DFT results

With optB88-vdW//r²SCAN+rVV10, we obtain for MoOCl4 adsorbed on α-cristobalite SiO2(101) surface with 4.9 OCH3 groups per nm² (in-plane cell area 1.63 nm²) (remark: not checked against measurements) a molecular ΔE_ads (negative for binding) of -0.78 eV.
With r²SCAN+rVV10, we obtain for tetrakis(dimethylamido)hafnium adsorbed on a full inhibitor layer of p-toluidine (bound by toluidine + OH* → C7H8N* + H2O; 4.2 per nm²) on amorphous HfO2 with 6.7 OH per nm² (1.19 nm² cell) (remark: not checked against measurements; one patch of a glass that a learned potential made) a molecular ΔE_ads (negative for binding) of -0.67 eV.
With r²SCAN+rVV10, we obtain for MoO2Cl2 adsorbed on a full inhibitor layer of aniline (bound by aniline → C6H6N* + ½ H2; 3.4 per nm²), less one molecule per cell, on clean WC(0001) (W-terminated) (in-plane cell area 0.88 nm²) (remark: not checked against measurements; the layer has a lower form) a molecular ΔE_ads (negative for binding) of -4.68 eV.
Calculations on HfCl4 adsorbed on a full inhibitor layer of aniline (bound by aniline → C6H6N* + ½ H2; 3.7 per nm²), less one molecule per cell, on clean (110) facet of Cu (in-plane cell area 1.08 nm²) with r²SCAN+rVV10 (remark: not checked against measurements) yield a molecular ΔE_ads (negative for binding) of -2.65 eV.
Calculations on HfCl4 adsorbed on a full inhibitor layer of butanethiol (bound by BuSH → C4H9S* + ½ H2; 5.0 per nm²), less one molecule per cell, on Mo(110) with a (2×1) overlayer of 0.5 ML O in threefold hollow sites (in-plane cell area 1.82 nm²) with rev-vdW-DF2//r²SCAN+rVV10 (remark: not checked against measurements; the reference layer relaxed to a lower form) yield a molecular ΔE_ads (negative for binding) of -0.38 eV.
With optB88-vdW//r²SCAN+rVV10, we obtain for bis(ethylcyclopentadienyl)manganese adsorbed on bare TiN(100) slab (in-plane cell area 1.16 nm²) (remark: not checked against measurements; crowded by its periodic images; the adsorbed molecule has a nearly broken bond; the gas's spin state is unsure) a molecular ΔE_ads (negative for binding) of -2.03 eV.
With rev-vdW-DF2//r²SCAN+rVV10, we obtain for dicarbonyl(cyclopentadienyl)(ethyl)ruthenium adsorbed on clean (0001) facet of Co (in-plane cell area 0.84 nm²) (remark: this method missed its lab check on desorption) a molecular ΔE_ads (negative for binding) of -2.00 eV.
Calculations on bis(ethylcyclopentadienyl)ruthenium adsorbed on a full inhibitor layer of FC6H4NH2 (bound by FC6H4NH2 → C6H5NF* + ½ H2; 2.5 per nm²), less one molecule per cell, on clean (0001) facet of Ru (in-plane cell area 1.57 nm²) with optB88-vdW//r²SCAN+rVV10 (remark: not checked against measurements) yield a molecular ΔE_ads (negative for binding) of -1.18 eV.
Calculations on H2 adsorbed on a full inhibitor layer of N,N-dimethylaniline (bound by PhNMe2 → C8H10N* + ½ H2; 2.0 per nm²) on bare W(110) (1.48 nm² cell) with r²SCAN+rVV10 (remark: this method missed its lab check on layers' densities and losses) yield a molecular ΔE_ads (negative for binding) of -0.07 eV.
Calculations on Si3H8 adsorbed on Cl-capped silicon (100)-(2×1) surface, one Cl on each atom of the dimers (in-plane cell area 1.18 nm²) with r²SCAN+rVV10 (remark: not checked against measurements) yield a molecular ΔE_ads (negative for binding) of -0.31 eV.
Calculations on H2O adsorbed on a full inhibitor layer of ethanol (bound by EtOH + OH* → C2H5O* + H2O; 5.7 per nm²) on wurtzite-structure (B4) CoO(0001) with 5.7 bridging OH per nm², standing in for the native oxide of cobalt (in-plane cell area 1.40 nm²) with rev-vdW-DF2//r²SCAN+rVV10 (remark: r2SCAN+rVV10 missed its lab check on layers' densities and losses; includes a rearrangement of the surface; the reference surface relaxed to a lower form; this method nearly closes the oxide's gap) yield a molecular ΔE_ads (negative for binding) of -0.74 eV.
With r²SCAN+rVV10, we obtain for tetrakis(dimethylamido)hafnium adsorbed on a full inhibitor layer of (dimethylamino)trimethylsilane (bound by SiMe3(NMe2) → SiC5H14N* + ½ H2; 2.0 per nm²), less one molecule per cell, on bare Rh(111) (0.99 nm² cell) (remark: not checked against measurements; r2SCAN+rVV10's magnetism here may be an artefact) a molecular ΔE_ads (negative for binding) of -1.27 eV.
Calculations on MoCl5 adsorbed on a full inhibitor layer of ethanol (bound by EtOH + OH* → C2H5O* + H2O; 4.5 per nm²), less one molecule per cell, on hydroxylated m-ZrO2(-111) with 4.5 bridging OH/nm² (in-plane cell area 1.33 nm²) with HSE06-D3(BJ)//r²SCAN+rVV10 (remark: not checked against measurements; includes a rearrangement of the surface) yield a molecular ΔE_ads (negative for binding) of -2.07 eV.
With optB88-vdW//r²SCAN+rVV10, we obtain for (cyclopentadienyl)tris(dimethylamido)hafnium adsorbed on bare cubic TaN(100), distorted (in-plane cell area 1.54 nm²) (remark: not checked against measurements; a structure isn't fully relaxed; includes a rearrangement of the surface; its electronic state is in doubt; the ideal slab's distortion is peculiar to this cell) a molecular ΔE_ads (negative for binding) of -3.21 eV.
With r²SCAN+rVV10, we obtain for bis(ethylcyclopentadienyl)ruthenium adsorbed on a full inhibitor layer of butanethiol (bound by BuSH + OH* → C4H9S* + H2O; 4.1 per nm²) on amorphous MoO3, OH coverage 4.1 nm⁻² (native MoOx model) (in-plane cell area 1.46 nm²) (remark: not checked against measurements; one patch of a glass that a learned potential made) a molecular ΔE_ads (negative for binding) of -0.91 eV.
Calculations on bis(acetylacetonato)dicarbonylruthenium adsorbed on bare Pt(111) (1.67 nm² cell) with rev-vdW-DF2//r²SCAN+rVV10 (remark: this method missed its lab check on desorption; its electronic state is in doubt; the adsorbed molecule has a nearly broken bond) yield a molecular ΔE_ads (negative for binding) of -2.31 eV.
Calculations on H2 adsorbed on a-Al2O3 (7.2 OH nm⁻²) bearing Ru(chd)(CO)2* from Ru(chd)(CO)3 → Ru(chd)(CO)2* + CO (in-plane cell area 1.11 nm²) with r²SCAN+rVV10 (remark: not checked against measurements; one patch of a glass that a learned potential made; the slab has a lower form) yield a molecular ΔE_ads (negative for binding) of -0.11 eV.
With HSE06-D3(BJ)//r²SCAN+rVV10, we obtain for bis(ethylcyclopentadienyl)ruthenium adsorbed on a full inhibitor layer of (dimethylamino)trimethylsilane (bound by SiMe3(NMe2) + H* → SiC3H9* + C2H7N; 3.3 per nm²), less one molecule per cell, on Si0.5Ge0.5(100) surface in which each Si–Ge dimer has OH on Si and H on Ge, with the OH alternating between the two sides of the row (in-plane cell area 1.22 nm²) (remark: not checked against measurements; one random arrangement of the alloy) a molecular ΔE_ads (negative for binding) of -0.99 eV.